Simulation summary

Calculations on gaseous AlCpCl (name: chloro(cyclopentadienyl)aluminium) with B2GP-PLYP-D3(BJ)//ωB97X-D3(BJ) (remark: not checked against measurements) yield a vertical ionisation energy (VIE) of 7.08 eV, an adiabatic ionization potential of 5.85 eV, a vertical electron affinity EA_v of 0.84 eV, an EA (adiabatic, to the rearranged anion) of 1.84 eV and a vertical photodetachment energy of the anion in its rearranged form of 2.95 eV.

With PBE0-D3(BJ)//ωB97X-D3(BJ), we obtain for gaseous Ru(dmae) (name: (2-dimethylaminoethoxo)ruthenium) (remark: not checked against measurements; a ground state's spin is unsure) a vertical ionisation energy (VIE) of 5.62 eV, an adiabatic ionization potential of 5.57 eV and an AEA of 0.56 eV.

With CCSD(T)//ωB97X-D3(BJ), we obtain for gaseous CH2=C=O (name: ketene) a vertical ionisation energy (VIE) of 9.76 eV and an adiabatic ionization potential of 9.56 eV.

With ωB97M-V//ωB97X-D3(BJ), we obtain for gaseous HfCp2(NH2)2 (name: diamidobis(cyclopentadienyl)hafnium) (remark: not checked against measurements) a vertical ionisation energy (VIE) of 7.59 eV and an adiabatic ionization potential of 7.27 eV.

With PBE0-D3(BJ)//ωB97X-D3(BJ), we obtain for gaseous Co(CO)3 (name: tricarbonylcobalt) a vertical ionisation energy (VIE) of 7.93 eV and an adiabatic ionization potential of 7.21 eV.

With r2SCAN-D4//ωB97X-D3(BJ), we obtain for gaseous SiH3(OH) (name: silanol) (remark: not checked against measurements) a vertical ionisation energy (VIE) of 11.07 eV and an adiabatic ionization potential of 10.59 eV.

Calculations on gaseous Zn(CF3) (name: (trifluoromethyl)zinc) with CCSD(T)//ωB97X-D3(BJ) (remark: not checked against measurements) yield a vertical ionisation energy (VIE) of 8.52 eV, an adiabatic ionization potential of 8.22 eV, a vertical electron affinity EA_v of 1.60 eV, an AEA of 1.81 eV and an anion vertical electron detachment energy (VEDE) of 2.21 eV.

Calculations on gaseous GeCl3(OEt) (name: trichloro(ethoxy)germane) with B2GP-PLYP-D3(BJ)//ωB97X-D3(BJ) (remark: not checked against measurements) yield a vertical ionisation energy (VIE) of 11.06 eV, a vertical electron affinity EA_v of 0.10 eV, an AEA of 1.53 eV and an anion vertical electron detachment energy (VEDE) of 3.25 eV.

With PBE0-D3(BJ)//ωB97X-D3(BJ), we obtain for gaseous AlF2(NH2) (name: amidodifluoroaluminium) a vertical ionisation energy (VIE) of 10.70 eV.

Calculations on gaseous GaCpMe (name: (cyclopentadienyl)(methyl)gallium) with CCSD(T)//ωB97X-D3(BJ) (remark: not checked against measurements) yield a vertical ionisation energy (VIE) of 6.81 eV, an adiabatic ionization potential of 5.35 eV, a vertical electron affinity EA_v of 0.90 eV, an EA (adiabatic, to the rearranged anion) of 1.70 eV and a vertical photodetachment energy of the anion in its rearranged form of 2.43 eV.

Calculations on gaseous ScMe3 (name: trimethylscandium) with PBE0-D3(BJ)//ωB97X-D3(BJ) (remark: not checked against measurements) yield a vertical ionisation energy (VIE) of 8.58 eV, an adiabatic ionization potential of 7.99 eV, a vertical electron affinity EA_v of 0.50 eV, an AEA of 0.68 eV and an anion vertical electron detachment energy (VEDE) of 0.79 eV.

With PBE0-D3(BJ)//ωB97X-D3(BJ), we obtain for gaseous ZnClI (name: chloroiodozinc) a vertical ionisation energy (VIE) of 10.00 eV.